DFT results

According to r2SCAN, PtPd5As (P4/mmm) has a lattice constant a of 3.950 Å and a lattice constant c of 7.017 Å.

According to r2SCAN, P substituting for O (site 3 of 4) in Ba2WO5 (Pnma) (1 in 20) has a lattice constant a of 7.529 Å, a lattice constant b of 5.763 Å, a lattice constant c of 11.85 Å, a mean distance from the doped site to its nearest neighbour of 2.431 Å and a change in volume per atom of 4.763 %.

According to r2SCAN, CaIr4Si2 (P42/mnm) has a lattice constant a of 7.581 Å, a lattice constant c of 3.824 Å, a density of 13.07 g/cm³, a mean distance to the nearest neighbour of 2.507 Å and a shortest distance between two atoms of 2.438 Å.

According to r2SCAN, Mg3Pd2In (P4/mmm) has a lattice constant a of 3.102 Å, a lattice constant c of 11.19 Å, a density of 6.177 g/cm³, a mean distance to the nearest neighbour of 2.788 Å and a shortest distance between two atoms of 2.720 Å.